{"formula": "SrYAuS3", "sg": "Cmcm", "xc": "r²SCAN", "effective mass of holes in the a direction [mₑ]": 0.57, "hole eff. mass (c direction) [mₑ]": 1.1, "effective mass of holes in the b direction [mₑ]": 2.9}
{"formula": "NaTbSi2O6", "sg": "P-1", "xc": "r²SCAN", "shear modulus μ [GPa]": 45.8, "Young's modulus [GPa]": 115, "Poisson ratio": 0.25, "density [g cm⁻³]": 3.93, "bulk modulus (K) [GPa]": 76.1, "AU": 0.81}
{"formula": "Zr2Pd2Au", "sg": "Cmcm", "xc": "r²SCAN", "atomic volume [A^3/atom]": 18.3}
{"formula": "ScCo6Sn6", "sg": "P6/mmm", "xc": "r²SCAN", "electron occupation of the 5p subshell per tin atom": 2.9, "occupied Sn 5p band center relative to the Fermi level [eV]": -3.92}
{"formula": "MgGaF5", "sg": "P212121", "xc": "r²SCAN", "magnitude of e²qQ/h at the Ga site [MHz]": 13.2, "position of the highest-frequency peak in the gallium NQR spectrum [MHz]": 7.54}
{"formula": "Te3SeO8", "sg": "P-1", "xc": "r2SCAN+rVV10", "single-crystal elastic constant C44 [GPa]": 14.6, "single-crystal elastic constant C55 [GPa]": 18.3, "single-crystal elastic constant C66 [GPa]": 33.5, "single-crystal elastic constant C14 [GPa]": 0.2, "single-crystal elastic constant C15 [GPa]": -3.6, "single-crystal elastic constant C16 [GPa]": -2.0}
{"formula": "KCr3O8", "sg": "C2/m", "xc": "r2SCAN + spin-orbit coupling", "magnetocrystalline anisotropy constant [MJ/m³]": 0.043, "magnetic anisotropy energy (MAE) [meV per magnetic atom]": 0.048}
{"formula": "ScPd7Te2", "sg": "I4/mmm", "xc": "r²SCAN", "electron occupation of the 5p subshell per tellurium atom": 4.1, "occupied Te 5p band center relative to the Fermi level [eV]": -4.79}
{"formula": "Hf8Al", "sg": "I4/mmm", "xc": "r²SCAN", "number of electrons outside the atoms per formula unit": 0.08}
{"formula": "CoMn2N2", "sg": "I4/mmm", "xc": "r²SCAN", "atomic volume [A^3/atom]": 10.0}
{"formula": "Li4ZnMnO6", "sg": "C2", "xc": "r2SCAN+U shifted to the HSE06 gap", "n(589 nm) nearly ⊥ bc": 2.23, "n (E ∥ b, λ = 589 nm)": 2.12, "index of refraction at 589 nm for light polarized 9° from the c-axis": 2.55}
{"formula": "TlScSe2", "sg": "R-3m", "xc": "r2SCAN+rVV10", "mh (∥ ab) [mₑ]": 0.52, "hole eff. mass (c direction) [mₑ]": 0.13}
{"formula": "Y2NiPd", "sg": "Pmn21", "xc": "r²SCAN", "interband contribution to ε2 at 0.5 eV": 45, "interband contribution to ε2 at 0.75 eV": 51, "interband contribution to ε2 at 1 eV": 32, "interband contribution to ε2 at 1.25 eV": 27, "interband contribution to ε2 at 1.5 eV": 23, "interband contribution to ε2 at 2 eV": 18}
{"formula": "PuNi4", "sg": "C2/m", "xc": "r²SCAN", "volume magnetization μ0M [T]": 0.63, "spin polarization at the Fermi level [%]": 67}
{"formula": "CaAgZn", "sg": "C2/m", "xc": "r²SCAN", "interband contribution to ε2 at 0.5 eV": 74, "interband contribution to ε2 at 0.75 eV": 39, "interband contribution to ε2 at 1 eV": 27, "interband contribution to ε2 at 1.25 eV": 20, "interband contribution to ε2 at 1.5 eV": 20, "interband contribution to ε2 at 2 eV": 15}
{"formula": "Sc4Sb2PSe", "sg": "P2/m", "xc": "r²SCAN", "nearest-neighbour bond length d(Sc–P) [Å]": 2.69, "nearest-neighbour bond length d(Sc–Se) [Å]": 2.78, "nearest-neighbour bond length d(Sc–Sb) [Å]": 2.86}
{"formula": "Pd4In3Al", "sg": "R3", "xc": "r²SCAN", "interband contribution to ε2 at 3 eV": 12, "interband contribution to ε2 at 5 eV": 6.0}
{"formula": "Ag6Zn6In", "sg": "P6/mmm", "xc": "r²SCAN", "plasma frequency [eV]": 5.89, "Fermi-surface rms average of vF [×10⁵ m/s]": 10.2, "ρλ [×10⁻¹⁶ Ω m²]": 15.3, "lowest plasma frequency ωp [eV]": 5.65, "maximum Drude plasma frequency [eV]": 6.34, "ρλ along the most favorable axis [×10⁻¹⁶ Ω m²]": 13.8}
{"formula": "Mg6Sn2Ge", "sg": "P-3m1", "xc": "r²SCAN", "VB1–VB2 splitting [eV]": 0.00}
{"formula": "VPtGa", "sg": "Cmmm", "xc": "r²SCAN", "reflectivity at 450 nm [%]": 50, "reflectivity at 550 nm [%]": 51, "reflectivity at 633 nm [%]": 49, "reflectivity at 650 nm [%]": 49}
{"formula": "Ra(OH)Br", "sg": "Pnma", "xc": "r²SCAN", "formation enthalpy [eV per atom]": -2.15}
{"formula": "Cs3Eu2Cl7", "sg": "I4/mmm", "xc": "r2SCAN+rVV10", "atomic volume [A^3/atom]": 36.3}
{"formula": "Mn(IO3)2", "sg": "P21", "xc": "r2SCAN shifted to the HSE06 gap", "absorption threshold for vertical transitions at α = 1 μm⁻¹ [eV]": 3.47, "computed offset of the absorption onset above the band gap [eV]": 0.06, "absorption threshold for vertical transitions at α = 10 μm⁻¹ [eV]": 3.68, "α_dir(589 nm) [per μm]": 0.00, "photovoltaic efficiency limit of a 0.5 μm film from direct optical transitions [%]": 1.3}
{"formula": "Ra(BF4)Cl", "sg": "Pmn21", "xc": "r²SCAN", "conduction-band effective mass along c [mₑ]": 0.44, "electron effective mass along the a axis [mₑ]": 0.46, "electron effective mass along [010] [mₑ]": 0.50}